r2SCAN predicts that hexagonal O$_{8}$Pb$_{3}$Sr$_{2}$ in P6$_{3}$mc has a mass density of 6.96 g cm⁻³, an energy above the convex hull of competing phases of 74 meV atom⁻¹ and an E$_{coh}$ per atom of 4.32 eV atom⁻¹.

r2SCAN+rVV10 gives rhombohedral InSbTe$_{2}$ in R-3m a mass density of 6.52 g cm⁻³, an energy above the convex hull of competing phases of 89 meV atom⁻¹, an E$_{coh}$ per atom of 2.81 eV atom⁻¹ and a DOS at E$_{F}$ of 0.05 per eV per atom.

r2SCAN+rVV10 gives Rb2Li2GeO4 in P-1 a mass density of 4.04 g cm⁻³, an energy above the convex hull of competing phases of -30 meV atom⁻¹ and an E$_{coh}$ per atom of 4.29 eV atom⁻¹.

r2SCAN+rVV10 gives tetragonal AgIn$_{2}$SbTe$_{2}$ in I-4m2 a mass density of 5.84 g cm⁻³, an energy above the convex hull of competing phases of 17 meV atom⁻¹ and an E$_{coh}$ per atom of 2.99 eV atom⁻¹.